Compound, Symmetry, Functional, Heat of formation [eV per atom]
Mo₂Gd₂O₇, "I4₁/a, No. 88", r²SCAN+U, -2.91